boron zinc phosphorus oxide glass (B$_{0.44}$Zn$_{0.39}$P$_{0.17}$O$_{1.475}$) by r²SCAN with HSE06's shift (remark: a learned potential made the glass) -> computed Tauc gap 5.22 eV, refractive index at 633 nm 1.638
Ge-Se-Te-In glass (30 at.% Se, 18 at.% Te and 7 at.% In, balance Ge) by r²SCAN with HSE06's shift (remark: a learned potential made the glass; this method failed a lab check: Tauc gap, between like materials) -> computed Tauc gap 0.439 eV
Te-Se-Sb glass (15 at.% Se and 5 at.% Sb, balance Te) by r²SCAN with HSE06's shift (remark: a learned potential made the glass; this method failed a lab check: Tauc gap, between like materials) -> computed Tauc gap 0.593 eV
silicon sodium boron oxide glass (Si$_{0.5}$Na$_{0.29}$B$_{0.21}$O$_{1.46}$) by r²SCAN with HSE06's shift (remark: a learned potential made the glass) -> computed Tauc gap 6.21 eV, refractive index at 633 nm 1.471
silicon boron barium oxide glass (Si$_{0.5}$B$_{0.34}$Ba$_{0.16}$O$_{1.67}$) by r²SCAN with HSE06's shift (remark: a learned potential made the glass) -> computed Tauc gap 6.72 eV, refractive index at 633 nm 1.553
amorphous Si66B29Al5 oxide by r²SCAN with HSE06's shift (remark: a learned potential made the glass) -> computed Tauc gap 7.93 eV, refractive index at 633 nm 1.470
Ge-Te-Sb glass (37 at.% Te and 18 at.% Sb, balance Ge) by r²SCAN with HSE06's shift (remark: a learned potential made the glass; this method failed a lab check: Tauc gap, between like materials) -> computed Tauc gap 0.383 eV
aluminum hafnium oxide glass (Al$_{0.51}$Hf$_{0.49}$O$_{1.745}$) by r²SCAN with HSE06's shift (remark: a learned potential made the glass) -> computed Tauc gap 5.64 eV, refractive index at 633 nm 1.910
amorphous Nb64Ta30W6 oxide by r²SCAN with HSE06's shift (remark: a learned potential made the glass) -> computed Tauc gap 4.19 eV
hafnium yttrium aluminum oxide glass (Hf$_{0.45}$Y$_{0.3}$Al$_{0.25}$O$_{1.725}$) by r²SCAN with HSE06's shift (remark: a learned potential made the glass) -> computed Tauc gap 5.57 eV, refractive index at 633 nm 1.983
Te-Si-Ge glass (20 at.% Si and 18 at.% Ge, balance Te) by r²SCAN with HSE06's shift (remark: a learned potential made the glass; this method failed a lab check: Tauc gap, between like materials) -> computed Tauc gap 0.820 eV
silicon aluminum titanium oxide glass (Si$_{0.53}$Al$_{0.25}$Ti$_{0.22}$O$_{1.875}$) by r²SCAN with HSE06's shift (remark: a learned potential made the glass) -> computed Tauc gap 4.51 eV, refractive index at 633 nm 1.693
AlHfScYON glass (18.3 at.% Al, 10 at.% Hf, 8.7 at.% Sc, 4.6 at.% Y, 40.9 at.% O and 17.5 at.% N) by r²SCAN with HSE06's shift (remark: a learned potential made the glass) -> computed Tauc gap 4.14 eV, refractive index at 633 nm 2.079
hafnium aluminum lanthanum oxide glass (Hf$_{0.6}$Al$_{0.26}$La$_{0.14}$O$_{1.8}$) by r²SCAN with HSE06's shift (remark: a learned potential made the glass) -> computed Tauc gap 5.74 eV, refractive index at 633 nm 1.995
Se-Si-Ag-Sb glass (24 at.% Si, 15 at.% Ag and 10 at.% Sb, balance Se) by r²SCAN with HSE06's shift (remark: a learned potential made the glass; this method failed a lab check: Tauc gap, between like materials) -> computed Tauc gap 1.30 eV
Se-Ge-Te glass (35 at.% Ge and 20 at.% Te, balance Se) by r²SCAN with HSE06's shift (remark: a learned potential made the glass; this method failed a lab check: Tauc gap, between like materials) -> computed Tauc gap 0.947 eV